Calculated properties

* model 2 of an amorphous HfO2 film on amorphous SiO2, Hf atom (bonded to 7 O at 2.04 to 2.36 Å; 5.4 Å into the amorphous HfO2 from the interface) in a stack: PBEsol ΔSCF on HSE06 geometries (remark: atoms' shifts narrowly missed their lab check; one small model of the interface; the frozen core made Hf's shifts 21% too large in test molecules) Hf 4f binding energy shift relative to the average inside the amorphous HfO2 0.25 eV, ΔE_B(Hf 4f, initial state) relative to the amorphous HfO2 interior mean 0.30 eV, core-hole screening contribution to the Hf 4f shift with respect to the average line in the interior of the amorphous HfO2 -0.05 eV
* m-HfO2, Au atom occupying a Hf lattice site, charge -3, atom: Hf with 7 O at 1.96 to 2.37 Å and 1 Au at 2.81 Å, 2.8 Å from the defect: HSE06 ΔSCF on r²SCAN geometries (remark: such values missed their lab check, which had only other elements; the frozen core may make Hf's shifts 10 to 20% too large) E_B(Hf 4f) − E_B(Hf 4f, perfect crystal) -0.75 eV